Computed values

triclinic YZr4O9 (yttrium zirconium oxide) (P1); r²SCAN; square root of the a-axis mean-square displacement of Y at 298 K: 0.062 Å; RMS atomic displacement (Y, b axis, 298 K): 0.070 Å; √⟨u_c²⟩ of Y at 298 K: 0.059 Å; square root of the a-axis mean-square displacement of Zr at 298 K: 0.061 Å; RMS atomic displacement (Zr, b axis, 298 K): 0.061 Å; √⟨u_c²⟩ of Zr at 298 K: 0.060 Å
Sr4Bi2S (Cmce); r2SCAN + SOC (remark: The undoped crystal's own electrons and holes change the coefficient by 10 μV/K or more up to 10¹⁸ per cm³ at 900 K, and the second set's often at heavier doping and lower temperature too. Those values hang on the gap, and on giving electrons and holes the same relaxation time. r2SCAN usually makes a gap too narrow. HSE06 gives these bands a gap of 0.62 eV); Seebeck coefficient Sa of the undoped material at 300 K: -491 μV K⁻¹; undoped c-axis Seebeck coefficient at 300 K: -917 μV K⁻¹
V3Rh on InAlAs2(001); r2SCAN with HSE06 band edges (remark: this method failed its lab check); electron injection barrier: 0.65 eV
tetragonal Ti-Ir-Pd compound Ti5IrPd4 (P4/mmm); r²SCAN; iridium electric field gradient (Vzz): 7.19 ×10²¹ V/m²; Ir quadrupolar asymmetry parameter ηQ: 0.00; modulus of the iridium nuclear quadrupole coupling e²Qq/h: 142 MHz; frequency of the uppermost Ir NQR line: 71.0 MHz
anatase TiO2 (I41/amd), Se on O's site, in the growth that favours it most; r2SCAN with HSE06 band edges (remark: further charges may be stable); formation energy at the VBM for charge state +4: -6.52 eV; formation energy at the VBM for charge state +2: -2.08 eV; formation energy at the VBM for charge state +1: 0.88 eV
FeSi-type RhSi(110) covered by Cd(0001); r2SCAN+rVV10; metal–substrate work of adhesion Wa (not exceeding 2σ_metal): 1.02 J/m²
1T-TaS2/1L-WSSe (S side down) junction; r2SCAN+rVV10; vacuum level change (sheet-covered minus bare surface): -0.846 eV
YCuW2O8 (P-1); GW (G₀W₀@r2SCAN); calculated band gap: 2.52 eV
triclinic FeAl2Se3S (P1); r²SCAN; square root of the a-axis mean-square displacement of Se at 298 K: 0.103 Å; RMS atomic displacement (Se, b axis, 298 K): 0.103 Å; √⟨u_c²⟩ of Se at 298 K: 0.107 Å; square root of the a-axis mean-square displacement of S at 298 K: 0.109 Å; RMS atomic displacement (S, b axis, 298 K): 0.101 Å; √⟨u_c²⟩ of S at 298 K: 0.099 Å
rhombohedral Y4Ti3GeO14 (R-3m), missing Ge atom (VGe), in the growth environment that most promotes this defect; r2SCAN with HSE06 band edges; formation energy at the VBM for charge state +4: 0.73 eV; formation energy at the VBM for charge state +3: 2.13 eV
triclinic Na2BiAuCl6 (sodium bismuth gold chloride) (P1); r2SCAN+rVV10; modulus of the gold nuclear quadrupole coupling e²Qq/h: 461 MHz; frequency of the uppermost Au NQR line: 233 MHz
orthorhombic RbVO3 (rubidium vanadium oxide) (Pbcm), at 300 kelvin; r²SCAN; κph ∥ a: 0.75 W/m·K; LTC along the b-axis: 1.2 W/m·K; κ_lat (c axis): 2.5 W/m·K